Calculated properties

Calculations on NbS [P-6m2] with r²SCAN yield a D_calc of 6.64 g/cm³, an energy above the convex hull of competing phases of 83 meV atom⁻¹, an atomization energy per atom of 5.76 eV/atom and a D(EF) of 0.63 per eV per atom.
Calculations on Cl1 Cu1 Hg1 P1 [#12] with r2SCAN+rVV10 yield a D_calc of 5.02 g/cm³ and an atomization energy per atom of 2.60 eV/atom.
Calculations on Ag2 Ca2 O5 Si1 [#125] with r²SCAN yield a D_calc of 4.75 g/cm³, an energy above the convex hull of competing phases of 286 meV atom⁻¹, an atomization energy per atom of 4.96 eV/atom and a D(EF) of 0.07 per eV per atom.
Calculations on the scandium rhodium oxide ScRh3O6 [#7] with r²SCAN yield a D_calc of 7.19 g/cm³, an energy above the convex hull of competing phases of 26 meV atom⁻¹ and an atomization energy per atom of 5.35 eV/atom.
With r2SCAN+rVV10, we obtain for Fe1 Mg1 Ni1 Se4 Sn1 [#7] a D_calc of 5.51 g/cm³, an energy above the convex hull of competing phases of 119 meV atom⁻¹, an atomization energy per atom of 3.80 eV/atom and a D(EF) of 0.26 per eV per atom.
With r²SCAN, we obtain for L12 TiZn3 [Pm-3m] a D_calc of 6.95 g/cm³, an atomization energy per atom of 2.50 eV/atom and a D(EF) of 0.623 per eV per atom.
With r2SCAN+rVV10, we obtain for Cl1 I2 Sb1 [#1] a D_calc of 4.39 g/cm³, an energy above the convex hull of competing phases of 36 meV atom⁻¹ and an atomization energy per atom of 2.33 eV/atom.
Calculations on the rhodium vanadium oxide Rh3V2O10 [#136] with r²SCAN yield a D_calc of 6.23 g/cm³, an energy above the convex hull of competing phases of 19 meV atom⁻¹, an atomization energy per atom of 5.26 eV/atom and a D(EF) of 0.04 per eV per atom.
Calculations on Li4O(O2) [Pnma] with r²SCAN yield a D_calc of 1.99 g/cm³, an energy above the convex hull of competing phases of 81 meV atom⁻¹ and an atomization energy per atom of 3.76 eV/atom.
Calculations on Co2 Cu1 In2 Ni1 Ti2 [#129] with PBEsol yield a D_calc of 8.47 g/cm³, an energy above the convex hull of competing phases of 21 meV atom⁻¹ and a D(EF) of 0.60 per eV per atom.
With r2SCAN+rVV10, we obtain for the zinc scandium sulfide Zn2Sc2S5 [#12] a D_calc of 3.46 g/cm³, an energy above the convex hull of competing phases of 58 meV atom⁻¹ and an atomization energy per atom of 4.62 eV/atom.
Calculations on the samarium europium nickel carbide Sm4EuNi3C [#63] with r²SCAN yield a D_calc of 7.57 g/cm³, an energy above the convex hull of competing phases of 54 meV atom⁻¹ and a D(EF) of 0.62 per eV per atom.
With r2SCAN+rVV10, we obtain for the tungsten molybdenum sulfide WMoS8 [#1] a D_calc of 3.85 g/cm³, an energy above the convex hull of competing phases of 24 meV atom⁻¹ and an atomization energy per atom of 4.45 eV/atom.
With r2SCAN+U, we obtain for the indium aluminum oxide InAlO3 [#159] (spin polarisation off) a D_calc of 5.96 g/cm³.
Calculations on B1 Be4 N1 O4 [#36] with r²SCAN yield a D_calc of 3.12 g/cm³, an energy above the convex hull of competing phases of 68 meV atom⁻¹ and an atomization energy per atom of 6.34 eV/atom.
Measurements on Tb2Ti2O7 (Fd-3m) find a density of 6700 kg/m³, or 6.7 g/cm³. Calculations on the terbium titanium oxide Tb2Ti2O7 [#12] with B3LYP yield a D_calc of 5.20 g/cm³.